* zinc blende BAs, Cl substitutional on As (ClAs), charge-neutral, N↑ − N↓ = 2: PBEsol (partly with r²SCAN force constants) + T-matrix (remark: not checked against measurements; leaves out scattering by the defect's spin or reorientation; from a small supercell, whose images affect the defect strongly) frequency of the lowest phonon-scattering resonance, sharp or broad, determined from scattering phase shifts 3.0 THz
* the gas-phase protolysis VCl4 + (CH3)3CNH2 → V((CH3)3CNH)Cl3 + HCl: transition-state theory with Eckart tunneling on ωB97M-V//ωB97X-D3(BJ) (remark: this method missed its lab check on rates) high-pressure-limit log₁₀(reaction efficiency per collision) at 100 °C -10.6, high-pressure-limit log₁₀(reaction efficiency per collision) at 200 °C -9.5, high-pressure-limit log₁₀(reaction efficiency per collision) at 300 °C -8.8, high-pressure-limit log₁₀(reaction efficiency per collision) at 400 °C -8.3
* N1 Ta1 [P6̄2m], Sn substitutional on N (SnN): r²SCAN (remark: not checked against measurements; may not be converged with the cell's size) E_sol(Sn) vs. bulk Sn and N₂ 11.76 eV
* α-Al₂O₃ [R3̄c], C substitutional on O (CO): HSE06 shortest C–O bond length, q = +6 1.16 Å, displacement of C from the lattice site in charge state +6 2.13 Å, shortest C–O bond length, q = +5 1.24 Å, displacement of C from the lattice site in charge state +5 1.68 Å
* intermediate minimum on the potential energy surface for the gas-phase ligand exchange WH(O)F₃ + BH₃ → WH₂(O)F₂ + BH₂F, singlet state, old and new bonds both present: PW6B95-D3(BJ)//ωB97X-D3(BJ) (ωB97X-V for some structures) (remark: not checked against measurements) H_rel (298 K, separated reactants as zero) -64.6 kJ mol⁻¹
* bare Pt(111), ordered monolayer of the carboxylic acid C5H10O2 (R-COOH → RCOO* + ½ H2, R = butyl), 4.28 molecules per nm², 2 per cell: optB88-vdW on rev-vdW-DF2 geometries (remark: not checked against measurements; noisy by about 0.05 eV) work function of the surface without the monolayer 5.99 eV
* beta-Ga₂O₃ [C2/m], defect pair of a S substitutional on O and a Li substitutional on Ga (SO–LiGa), charge 0, on the Ga site with 4 O at 1.84 to 1.87 Å and the O site with 3 Ga at 1.84 to 1.94 Å, atom: Li with 4 O at 1.81 to 2.34 Å, 1 S at 2.52 Å and 1 Ga at 2.58 Å, part of the defect: r²SCAN ΔSCF (remark: such values missed their lab check, which had only other elements) Li 1s XPS chemical shift vs. Li on the Ga site (q = -2) 0.92 eV, Li 1s BE shift due to initial-state effects, relative to the Li-on-Ga defect at q = -2 1.19 eV, final-state component of the Li 1s CLS (vs. Li_Ga with q = -2) -0.27 eV
* the reaction AlH3(N(CH3)3)* → AlH3* + N(CH3)3* on Mo(110) precovered with 2.9 (CH3)3CN per nm², 1.75 nm² cell: harmonic transition-state theory on optB88-vdW//rev-vdW-DF2 (remark: the same calculation in rev-vdW-DF2 missed its lab check on clean surfaces' barriers; it may split as it lands; only an estimate, as no saddle converged; may be too fast, as any rise to the separated fragments isn't counted) 200 °C forward rate constant, log10(k/s⁻¹) 2.8, 300 °C forward rate constant, log10(k/s⁻¹) 5.0, 400 °C forward rate constant, log10(k/s⁻¹) 6.5
* clean (010) face of orthorhombic NiSi (Pnma, shortest axis b), C atom (bonded to H and 2 C, and to Ni of the surface; one of 2 alike) of intact adsorbed pyridine, coverage = 0.89/nm2: PBEsol ΔSCF on r²SCAN+rVV10 geometries (remark: not checked against measurements; the thin slab distorts; the surface is metastable, as it has a lower form) core-level C 1s binding-energy shift (relative to C bonded to H and 2 C in gaseous pyridine, a mean over 2 such atoms, after adding the adsorbate-free surface's work function) -1.61 eV
* dissociation of adsorbed CH₂CHCH into adsorbed CH₂CCH and H on Al(CH₃)-precovered Al/Rh-terminated RhAl(110) (5.9 Al(CH₃)/nm²), cell cross-section 1.01 nm^2: optB88-vdW//rev-vdW-DF2 (remark: not checked against measurements; the layer rearranges into a higher form than its reference, and a lower one may exist; an adsorbed state may be short-lived) reaction energy for separately adsorbed reactants and products 0.49 eV
* hydroxylated (101) face of α-cristobalite SiO₂ with 4.9 OH nm⁻² present as single silanols, band of the Si-O stretch of OH bonded to Hf and Si (one mode per cell) at the reacting site before the step O-Hf(NEtMe)(OH)2* + H2O → O-Hf(OH)3* + HNEtMe (earlier: Hf(NEtMe)4 binds at O-H and loses NEtMe as HNEtMe, then H2O replaces the grafted group's NEtMe with OH, releasing HNEtMe (twice)), supercell cross-section 1.6 nm²: r²SCAN+rVV10 mean bond length ⟨r⟩ of the stretching bonds 1.662 Å, Cartesian interatomic force constant along the bond 20.9 eV/Å²
* monoclinic HfO2 [P21/c], Ti on Hf's site next to Y on Hf's site, charge 0, spin 1/2, about C1 symmetry, nucleus: Hf with 7 O at 2.01 to 2.28 Å, 2.16 Å from the atom with the most spin: DD-PBE0 on HSE06 geometries (remark: a lower, rearranged state exists; the isotropic part lacks core polarization) isotropic hyperfine coupling constant of ¹⁷⁷Hf -13.0 MHz, axial part (A∥ − A_iso)/2 of the ¹⁷⁷Hf hyperfine tensor 0.59 MHz
* pristine Re(0001), ordered monolayer of the phosphonic acid C6H7O3P (R-PO(OH)2 → RPO3H* + ½ H2, R = phenyl), grafting density 5.08 molecules/nm², 2 per simulation cell: optB88-vdW on rev-vdW-DF2 geometries (remark: not checked against measurements; noisy by about 0.05 eV) work function of the surface without the monolayer 5.27 eV
* amorphous In-Zn oxide (In:Zn = 5:1), O atom (bonded to 4 In at 2.16 to 2.29 Å), defect-free, quenched sample 6: r²SCAN with semicore states (remark: such values missed their lab check; a learned potential made the glass; the sign means little, as η is near 1) ¹⁷O C_Q 3.16 MHz
* the reaction IrCl3* + H* → IrCl2* + HCl* on Si-terminated IrSi(011) (axes b < a < c) precovered with 12.7 H per nm², 1.57 nm² cell: optB88-vdW//rev-vdW-DF2 (remark: the same calculation in rev-vdW-DF2 missed its lab check on clean surfaces' barriers; it may split as it lands; the layer rearranges into a higher form than its reference, and a lower one may exist; a lower path may have been missed) E_act vs. separately adsorbed reactants 1.13 eV
* molybdenum at the [11̄0] tilt Σ3 (111) symmetric coincidence-site-lattice grain boundary in BCC W, W substitutional site, 2.0 Å off the boundary plane, 1 solute/0.70 nm²: r²SCAN (remark: this method missed its lab check) segregation energy ΔE_seg from a bulk W substitutional site (negative if bound) -0.13 eV
* the aqueous equilibrium [Ge(C3H2O4)(OH)3(H2O)]⁻ + C3H4O4 ⇌ [Ge(C3H2O4)2(OH)(H2O)]⁻ + 2 H2O, ligand, in any protonation state: malonate: PBE0-D3(BJ)/SMD//B3LYP-D4 with 12 explicit outer waters (remark: not checked against measurements, and ωB97M-V/SMD's mean absolute error on binding constants is 2.5 log units) log Keq at 25 °C 6.6
* ScCl₂(H₂O)–OSc(OH)₂(H₂O) + H2O (aqueous Sc–O cleavage, Sc₂O₃ cluster model), extra explicit H2O: 3, medium: pure water, reaction: hydrolysis: LC-ωPBE-D3(BJ)/SMD//B3LYP-D4 (remark: this method missed its lab check; the change with temperature is unreliable; the metal has fewer neighbors than in many solids, so may react far more easily than its film; the metal may hold too few waters; ωB97M-V's barriers on metals are below measured ones; forms with a further bridge, which can be much lower, were left out) log10 of the pseudo-first-order Eyring rate constant per bond in s⁻¹ at 80 °C in pure water 4.2, log10 of the pseudo-first-order Eyring rate constant per bond in s⁻¹ at 160 °C in pure water 5.5
* bare GaN(10-10), surface Ga atom (bonded to 3 N, and to I of the adsorbate; 0.1 Å below the adsorbate-free surface's top heavy atom) beside reacted SiH2I2 (split into H2ISi (on Ga and N) and I (on Ga)), coverage 1.01 per nm²: PBEsol ΔSCF on r²SCAN+rVV10 geometries (remark: its lab check passed, but had no case like this; its calibration, in a metal, may not carry over; other products may be lower) Ga 2p3/2 core-level binding energy (CLBE, from the surface's pre-adsorption vacuum level, aligned to one measured peak) 1121.76 eV
* a-InGaZnO (In:Ga:Zn = 3:2:1), O atom (neighbours Zn at 2.00 Å (which has 4 O), In at 2.08 Å (5 O), In at 2.23 Å (6 O), In at 2.27 Å (6 O)), defect-free, melt-quenched sample 7, broadened by 1 eV, energy scale aligned to the experimental peak of ZnO: LAK with a full core hole on r²SCAN geometries (remark: such values missed their lab check; a learned potential made the glass) X-ray absorption onset E_onset at the O K edge (0.25 Mb criterion) 531.75 eV, O K-edge XAS centroid (528–548 eV) 538.26 eV, location of the 1st of 4 maxima in the O K-edge absorption cross-section 533.4 eV, energy of the 2nd of 4 peaks in the O K-edge XANES 537.7 eV, O K-edge absorption peak energy (3rd of 4 peaks) 539.7 eV, E_peak (O K-edge XAS, peak 4 of 4) 543.3 eV
* gaseous Hf(CF3)(NMe2)2, name: bis(dimethylamido)(trifluoromethyl)hafnium: ωB97M-V//ωB97X-D3(BJ) (remark: not checked against measurements) adiabatic ionization potential with rearrangement of the cation 4.11 eV
* initially bare rutile GeO2(110), after adsorbing 2.8 HBr per nm², reaction HBr(g) → HBr(surface, split or whole), 1.07 nm² cell: r²SCAN+rVV10 (remark: not checked against measurements; sensitive to the slab's thickness) cumulative average reaction energy up to this coverage, starting from zero -1.88 eV, ΔEr averaged over the coverage interval starting at 1.9 nm⁻² and ending at this coverage -1.79 eV
* regular Si atom (as a self-trapping site) near the interface of HfO2/SiO2 on Si0.75Ge0.25(001) strained to Si, 2.4 Å inside the amorphous SiO₂ layer from interface 1, the top (001) Si₀.₇₅Ge₀.₂₅ face, 4 O neighbours bonded: r²SCAN (remark: one site in one model; shallow levels aren't counted) stable charge state q for EF anywhere in the Si₀.₇₅Ge₀.₂₅ band gap 0.00 e
* polar orthorhombic Hf₀.₅Zr₀.₅O₂(001) thin film (space group Pca2_1) with silicon-terminated CoSi₂(001) top and bottom electrodes shorted together, 8 cation planes thick, ordered alloy, fluorite-type CoSi2 strained to fit the film, abrupt single-domain model, polarization counted from cubic fluorite, with 1/2 O removed and 1/2 F added for each outermost cation at its top interface, polarized toward the top interface, planes counted from the interface that the polarization points away from: r²SCAN+rVV10 (remark: not checked against measurements; the electrode is strained by up to 5.1%) layer-resolved density of states at EF for cation layer 1 0.046 per eV per cation, layer-resolved density of states at EF for cation layer 2 0.0049 per eV per cation, layer-resolved density of states at EF for cation layer 3 0.00019 per eV per cation, layer-resolved density of states at EF for cation layer 4 1.4e-05 per eV per cation, layer-resolved density of states at EF for cation layer 5 2.9e-05 per eV per cation, layer-resolved density of states at EF for cation layer 6 0.00039 per eV per cation
* ordered In₀.₂₅Al₀.₇₅As [P4̄3m], Ar in an interstitial position (Arᵢ), atomically ordered alloy: HSE06 (remark: the carriers may be the host's own; a lower state may be missing; a charge may not be stable; this method missed its lab check) transition level ε(0/2+) measured from the VBM 0.28 eV, transition level ε(0/2+) measured down from the CBM 1.87 eV
* MFM capacitor at 0 V (ferroelectric: tetragonal P4mm PbZr₀.₅Ti₀.₅O₃ (001), both electrodes: Pd (001)), 16 cation planes thick, ending in (Zr,Ti)O2 below and PbO above, ordered alloy, fcc Pd strained to fit the film, single domain, at the top electrode: PBEsol on r²SCAN+rVV10 geometries (remark: the same calculation in r2SCAN+rVV10 missed its lab check; sensitive to the k-mesh; sensitive to spin; an interface reacted; includes any change in the interface's bonding) electron barrier with polarization pointing away from the electrode minus that with it pointing toward the electrode -0.25 eV
* vacancy on a Mo site near the interface of amorphous SiO₂ on monolayer MoS₂, z = 3.1 Å into the ML MoS₂ from interface 2, site with 6 S nearest neighbours: r²SCAN+rVV10 (remark: one site in one model; includes a wider rearrangement of the stack; the carrier is trapped on other atoms nearby; not converged with the cell's size; the same calculation in HSE06 missed its lab check) ε(+1/0) − E_VBM (monolayer MoS₂) 0.06 eV, ε(0/-1) − E_VBM (monolayer MoS₂) 0.69 eV
* amorphous In-Ga mixed oxide with a molar In-to-Ga ratio of 2:1, In atom (with a share of the trapped electrons; neighbours O at 2.07, 2.17, 2.21 and 2.59 Å; nearest metal In at 2.76 Å; 4.67 Å from the defect) at interstitial H (charge -1; as a hydroxyl; nearest metals Ga at 2.5 Å, In at 2.5 Å, In at 2.9 Å, In at 2.9 Å and Ga at 2.9 Å): r²SCAN (remark: not checked against measurements; a learned potential made the glass; metals trap two of the electrons, and in HSE06 such forms are almost never as stable as charge +1; includes a lasting rearrangement of the glass; without the cell's charged background, about 0.2 eV higher per unit of positive charge; with the core hole its sign may differ) initial-state In 1s core-level shift (CLS) from the mean In binding energy in the defect-free film 0.19 eV, initial-state contribution to the In 1s binding energy shift, referenced to the same atom with no defect present -0.01 eV
* Y₂Si₂O₇ with an amorphous structure, one H2 molecule, most favorable site in one cell, center to nearest glass atom 2.5 Å before insertion, shortest contact after insertion 2.17 Å for H–O: r²SCAN on r²SCAN+rVV10 geometries (remark: not checked against measurements; a learned potential made the glass) energy of solution from the gas phase (negative if energetically favourable) -0.09 eV
* otherwise H-covered Ge(110), reaction F* + H* → HF(g) (recombinative desorption) at two bonded surface atoms (Ge-F and Ge-H), 1.36 nm² cell: r²SCAN+rVV10 (remark: not checked against measurements) reaction energy to the separated products 1.83 eV, reaction energy ΔE before by-product desorption, products adsorbed 1.47 eV, energy of desorption of the gaseous product 0.35 eV
* Ca₄Ti₃O₁₀ member of the Ruddlesden-Popper homologous series, (001) film at +2% biaxial strain, space group Pc, the ideal Ruddlesden-Popper cell's axes a ≤ b: PBEsol on r²SCAN+rVV10 geometries (remark: this method missed its lab check; the Ruddlesden-Popper cell can't hold tilts that may lower it) high-frequency dielectric constant along a 5.42, optical dielectric constant along the b axis 5.42, ε^∞_cc 5.37
* Al1 N2 Ti1 [I4₁/amd], B in an interstitial position (Bᵢ), lowest-energy site, B coordinated by 3 N and 1 Al, referenced to α-rhombohedral B: r²SCAN+rVV10 on rescaled r²SCAN geometries (remark: not checked against measurements) heat of solution without zero-point correction 5.87 eV